First-principles data

Task: estimate the PBEsol result for a Cd2Mg3O5(010) slab (Immm) (4.4 Å film).
Answer: surface energy 0.8 J/m²

Q: What does PET-OMAD-S (machine-learned potential) give for CdZn3Se2Te2 (Cmm2)?
A: The bulk modulus is 52 GPa.